First-principles data

I4/mmm Pt2Si(112) on Cmc21 BaMgF4(010)
functional: r²SCAN+rVV10
d_min (film–substrate): 1.96 angstrom
interface dipole: 1.35 eV

Ti5Si4(001) (P41212) on a SnSe(010) (Cmcm) substrate
functional: r²SCAN+rVV10
d_min (film–substrate): 2.51 angstrom
interface dipole: -0.31 eV

Mo2B(211) (I4/mcm) on a LiAlSi(110) (F-43m) substrate
functional: r²SCAN+rVV10
d_min (film–substrate): 2.23 angstrom
interface dipole: 1.07 eV

Ti3Al(10-10) (P63/mmc) on a Bi2Se3(0001) (R-3m) substrate
functional: r²SCAN+rVV10
d_min (film–substrate): 2.43 angstrom
interface dipole: -1.96 eV

CuTe(001) (Pmmn) on a BN(110) (F-43m) substrate
functional: r²SCAN+rVV10
d_min (film–substrate): 3.53 angstrom
interface dipole: -0.06 eV

Fm-3m Au(100) on P4/nmm NdSF(001)
functional: r²SCAN+rVV10
d_min (film–substrate): 2.50 angstrom
interface dipole: 0.16 eV

C(100) (Fd-3m) on an As2Te3(001) (C2/m) substrate
functional: r²SCAN+rVV10
d_min (film–substrate): 1.85 angstrom

ScPt(110) (Pm-3m) on a ZnSnAs2(110) (I-42d) substrate
functional: r²SCAN+rVV10
d_min (film–substrate): 2.53 angstrom
interface dipole: -0.71 eV